compound; symmetry; functional; remark; result
Cu2PtIr3B3; Amm2, orthorhombic; r²SCAN; -; "density of states at the Fermi energy including spin-orbit interaction 0.23 per eV per atom; binding energy per atom relative to free atoms (SOC included) 5.80 eV/atom"
Ir2AgF11; I4/mcm, tetragonal; r²SCAN; -; V/N 15.1 Å³ per atom
Ir3Ru3Nb2; Pmmm, orthorhombic; r²SCAN; -; "average QTAIM atomic volume of Nb 11.4 Å3; average QTAIM atomic volume of Ru 14.6 Å3; average QTAIM atomic volume of Ir 16.9 Å3"
Sc6Zn2Al; Immm; r²SCAN; -; "average QTAIM atomic volume of Sc 16.3 Å3; average QTAIM atomic volume of Zn 27.9 Å3; average QTAIM atomic volume of Al 39.0 Å3"
InAg2YO4; P-3m1, trigonal; r²SCAN + spin-orbit coupling; -; "valence-band spin-splitting energy 0.00 meV; spin-splitting parameter α of the valence band 0.00 eV Å; conduction-band spin splitting 0.00 meV; k-linear conduction-band spin-splitting coefficient 0.00 eV Å"
HfTi2Bi; P4/mmm; r²SCAN; With all its spins parallel, the crystal lies 21 meV per spin above this order in r2SCAN, which is far less than in the model. So its spins don't follow the model, and none of these values can be relied on; average spin moment per Ti atom including induced moments 1.01 μ_B
KTaS4; C2/c; r²SCAN+rVV10; -; "slope of E_g versus pressure -95.7 meV/GPa; theoretical ∂E_g/∂(ln V) 1.48 eV; incompressibility K 15.5 GPa"
Na2NiBr4; Cmmm; r²SCAN+U+rVV10 shifted to the HSE06 gap; -; "refractive index in the long-wavelength limit 1.79; high-frequency dielectric constant 3.20; index of refraction at 589 nm 1.83; birefringence Δn at long wavelengths 0.040; optical birefringence at 589 nm 0.049; Abbe value 25"
C12H32Br2CoO10; P-1, triclinic; r²SCAN+rVV10; -; "elastic stiffness C24 3.1 GPa; elastic stiffness C25 -0.6 GPa; elastic stiffness C26 -1.9 GPa; elastic stiffness C34 2.1 GPa; elastic stiffness C35 1.2 GPa; elastic stiffness C36 1.2 GPa"
Pt9Y2Sr; R-3m, rhombohedral; r²SCAN; -; V/N 18.6 Å³ per atom
HgAs2; C2/m, monoclinic; r²SCAN+rVV10; -; "real relative permittivity (n² − k²) at 633 nm 14; optical dielectric constant (imaginary part, 633 nm) 11"
PuNiIr; Imma; r²SCAN; -; "reflectance at 450 nm 53 %; reflectance at 550 nm 58 %; reflectance at 633 nm 65 %; reflectance at 650 nm 65 %"
AlIn2Pt2PdHf3; Amm2, orthorhombic; r²SCAN; -; "elastic stiffness C11 187 GPa; elastic stiffness C12 112 GPa; elastic stiffness C13 131 GPa; elastic stiffness C22 257 GPa; elastic stiffness C23 102 GPa; elastic stiffness C33 251 GPa"
Sb2O5; C2/c, monoclinic; r²SCAN; -; "number of electrons in occupied 5s states per Sb atom 0.7; band center ε_5s − E_VBM of occupied Sb states -8.43 eV; number of electrons in occupied 5p states per Sb atom 1.1; band center ε_5p − E_VBM of occupied Sb states -4.90 eV; number of electrons in occupied 2p states per O atom 5.0; band center ε_2p − E_VBM of occupied O states -2.47 eV"
CoFe2ScC; P4/mmm, tetragonal; r²SCAN; -; "elastic stiffness C11 300 GPa; elastic stiffness C12 55.7 GPa; elastic stiffness C13 64.3 GPa; elastic stiffness C33 291 GPa; elastic stiffness C44 46.3 GPa; elastic stiffness C66 74.8 GPa"
Cu8Rh3Sr3; Immm, orthorhombic; r²SCAN; -; "average QTAIM atomic volume of Sr 19.5 Å3; average QTAIM atomic volume of Rh 21.2 Å3; average QTAIM atomic volume of Cu 17.1 Å3"
Fe6Ge2B; P-62m; r²SCAN; -; Fermi-level density of states 0.51 per eV per atom
CsPbBiI6; P312; r²SCAN + spin-orbit coupling; -; "valence-band spin-splitting energy 100 meV; conduction-band spin splitting 53 meV; k-linear conduction-band spin-splitting coefficient 0.42 eV Å"
PtCuSr3O6; C2/c, monoclinic; r²SCAN; -; average spin moment per Cu atom including induced moments 1 μ_B
Rh2BaGe2; I4/mmm, tetragonal; r²SCAN; -; "Ge-site V_zz 3.51 ×10²¹ V/m²; Ge quadrupolar asymmetry parameter η_Q 0.00; magnitude of C_Q(Ge) 16.6 MHz; highest nuclear quadrupole resonance frequency of germanium 2.77 MHz"
AlCuAu2; Cm, monoclinic; r²SCAN; -; "magnitude of C_Q(Al) 1.74 MHz; highest nuclear quadrupole resonance frequency of aluminum 0.483 MHz"
Ba2MgS3; Pnma; r²SCAN+rVV10; -; "elastic stiffness C44 23.2 GPa; elastic stiffness C55 29.6 GPa; elastic stiffness C66 26.7 GPa"
Al3GaAu2Ca2; Cm, monoclinic; r²SCAN; -; "σ_abs/V for a small spherical nanoparticle in water at λ = 400–700 nm 13 μm²/μm³; σ_abs/V for a small spherical nanoparticle in water at λ = 700–1350 nm 6.6 μm²/μm³"
Cs3AgMn2Br9; P-3m1; r²SCAN; -; "Curie point T_c 316 K; magnetic ordering temperature in the mean-field approximation 403 K; T_CW 403 K; spin-wave bandwidth 68 meV"